Q: What does DFT (r2SCAN) give for the Mg-Zn-Ga compound MgZnGa2 [Cmcm]?
A: The plasma frequency is 6.78 eV, the rms Fermi velocity ⟨v_F²⟩^(1/2) is 10.6 ×10⁵ m/s, the electrical resistivity times electron MFP is 11.9 ×10⁻¹⁶ Ω m², the lowest plasma frequency ω_p is 5.80 eV, the maximum Drude plasma frequency is 7.70 eV and the ρλ product along the best axis is 9.21 ×10⁻¹⁶ Ω m².

Q: What does DFT (r2SCAN) give for vanadium nickel nitride (V4Ni2N) [Fd-3m]?
A: The magnitude of the N quadrupole coupling constant is 0.113 MHz and the maximum nitrogen nuclear quadrupole resonance (NQR) frequency is 0.089 MHz.

Task: estimate the DFT (r2SCAN) result for the Ti-Pt-Ga-Bi compound Ti2Pt2GaBi [I-42d].
Answer: formation energy per atom -0.79 eV/atom

Task: estimate the r2SCAN+U+rVV10 result for thallium nickel indium bromide (TlNiInBr6) [P312].
Answer: mean net atomic charge of Tl from Bader analysis 0.73 e, mean net atomic charge of Ni from Bader analysis 1.03 e, mean net atomic charge of In from Bader analysis 1.53 e and mean net atomic charge of Br from Bader analysis -0.55 e

Task: estimate the r2SCAN+U+rVV10 result for C4H8CrO5 [C2/c].
Answer: average spin moment per Cr atom including induced moments 4 μB

Task: estimate the DFT (r2SCAN) result for the Nb-Fe compound Nb3Fe [P2_1/m].
Answer: magnetic moment per atom 0.09 Bohr magnetons per atom

Task: estimate the DFT (r2SCAN) result for zirconium zinc silicide (ZrZn2Si) [P4/mmm].
Answer: formation energy per atom -0.41 eV/atom

Task: estimate the DFT (r2SCAN) result for gadolinium nickel phosphide (Gd2Ni12P7) [P-6].
Answer: gadolinium 5d occupation number per atom 2.6, gadolinium 5d band centre (filled states only, Fermi level at zero) -3.67 eV, gadolinium 4f occupation number per atom 7.1, gadolinium 4f band centre (filled states only, Fermi level at zero) -4.90 eV, nickel 3d occupation number per atom 8.8 and nickel 3d band centre (filled states only, Fermi level at zero) -2.43 eV

Task: estimate the DFT (r2SCAN) result for the Au-In-Sn compound Au8In3Sn [Cm].
Answer: plasma frequency 4.42 eV, rms Fermi velocity ⟨v_F²⟩^(1/2) 6.83 ×10⁵ m/s, electrical resistivity times electron MFP 18.4 ×10⁻¹⁶ Ω m², lowest plasma frequency ω_p 4.25 eV, maximum Drude plasma frequency 4.51 eV and ρλ product along the best axis 17.9 ×10⁻¹⁶ Ω m²

Task: estimate the DFT (r2SCAN) result for Ce2SbS5Br [P2_1/c].
Answer: average QTAIM atomic volume of Ce 20.2 Å^3, average QTAIM atomic volume of Sb 22.1 Å^3, average QTAIM atomic volume of S 25.3 Å^3 and average QTAIM atomic volume of Br 31.0 Å^3

Task: estimate the r2SCAN + SOC result for barium lutetium niobium oxide (Ba2LuNbO6) [Fm-3m].
Answer: SOC-induced valence-band spin splitting 0.00 meV, α (VB spin splitting) 0.00 eV Å, split-off gap in the conduction band 0.10 eV, spin splitting Δ_CB 0.00 meV and spin-splitting strength α in the conduction band 0.00 eV Å

Q: What does DFT (r2SCAN) give for titanium chromium zinc carbide (Ti2Cr4Zn3C3) [C2/c]?
A: The EFG V_zz (Ti) is 2.24 ×10²¹ V/m², the asymmetry parameter η of the Ti EFG tensor is 0.16, the magnitude of the Ti quadrupole coupling constant is 13.4 MHz and the maximum titanium nuclear quadrupole resonance (NQR) frequency is 2.86 MHz.

Q: What does r2SCAN+U give for PbNiOsO6 [P312]?
A: The atomic volume is 13.1 Å3/atom.

Q: What does r2SCAN+rVV10 give for RbGe2Cl5 [Cmcm]?
A: The effective mass of electrons in the layer plane is 0.20 m_e, the electron DOS effective mass is 1.3 m_e, the N_c at 300 K is 3.9e+19 per cm³, the energy of the next conduction band above the lowest one is 0.00 eV, the hole effective mass m_p* is 0.54 m_e and the in-plane effective mass of holes is 0.37 m_e.

Q: What does DFT (r2SCAN) give for Ti2NbFe [P4/mmm]?
A: The density of states at the Fermi level is 0.71 per eV per atom.

Q: What does DFT (r2SCAN) give for the Y-Sc-Zn compound YScZn4 [Immm]?
A: The plasma frequency is 4.96 eV, the rms Fermi velocity ⟨v_F²⟩^(1/2) is 5.56 ×10⁵ m/s, the electrical resistivity times electron MFP is 11.7 ×10⁻¹⁶ Ω m², the lowest plasma frequency ω_p is 4.41 eV, the maximum Drude plasma frequency is 5.70 eV and the ρλ product along the best axis is 8.18 ×10⁻¹⁶ Ω m².

Q: What does r2SCAN + SOC give for LaSeF [Pnma]?
A: The SOC-induced valence-band spin splitting is 0.00 meV, the α (VB spin splitting) is 0.00 eV Å, the spin splitting Δ_CB is 0.00 meV and the spin-splitting strength α in the conduction band is 0.00 eV Å.

Q: What does DFT (r2SCAN) give for Y5TiP6 [C2/m]?
A: The mean imaginary dielectric constant ε₂ due to interband transitions at wavelengths of 800 to 2500 nm is 7.1.

Task: estimate the r2SCAN+rVV10 result for C28H30N4O2S2 [P-1].
Answer: electron DOS effective mass 3.3 m_e, N_c at 300 K 1.5e+20 per cm³, energy of the next conduction band above the lowest one 1.59 eV, hole effective mass m_p* 3.2 m_e, density of states effective mass of holes 5.5 m_e and effective density of states for holes at T = 300 K 3.2e+20 per cm³

Q: What does DFT (r2SCAN) give for the Zr-Rh-Pd-Ga compound ZrRhPdGa [F-43m]?
A: The lightness in the CIE L*a*b* color space is 69, the colour parameter a* is -1, the b* coordinate in CIELAB colour space is -4 and the colour coordinate C* (CIELAB) is 4.

Q: What does r2SCAN+U give for sodium cobalt fluoride (Na3CoF7) [Cm]?
A: The Weiss constant θ is 0.64 K.

Q: What does DFT (r2SCAN) give for the Y-Sc-Pd compound Y6ScPd3 [Cmc2_1]?
A: The yttrium 4d occupation number per atom is 2.0, the yttrium 4d band centre (filled states only, Fermi level at zero) is -1.54 eV, the scandium 3d occupation number per atom is 1.6, the scandium 3d band centre (filled states only, Fermi level at zero) is -1.04 eV, the palladium 4d occupation number per atom is 9.2 and the palladium 4d band centre (filled states only, Fermi level at zero) is -3.72 eV.

Q: What does hybrid DFT (HSE06) give for C16H28N6O16U2 [P-1]?
A: The calculated band gap E_g is 3.53 eV.

Q: What does DFT (r2SCAN) give for Sr6Pd2Pt [Pnnm]?
A: The PDOS(E_F) of strontium 4d orbitals per eV per atom of Sr is 0.38, the PDOS(E_F) of palladium 4d orbitals per eV per atom of Pd is 0.030 and the PDOS(E_F) of platinum 5d orbitals per eV per atom of Pt is 0.034.